At the DFT (r2SCAN) level, antipolar orthorhombic (Pbca) HfO2 with Ce on 6.25% of the cation sites (clamped to the polar phase's (001) plane at +3% biaxial strain, in its own lowest orientation, one quasi-random Hf30Ce2O64 cell) (remark: not checked against measurements) shows a calculated band gap (counting any defect levels) of 2.31 eV.
At the DD-PBE0 on r2SCAN+rVV10 geometries level, anatase TiO2 co-doped with 1 Zn and 2 Sb on Ti sites per 16 formula units (lowest arrangement found, stress-free, space group C2) (remark: not checked against measurements) shows a calculated band gap of 3.75 eV.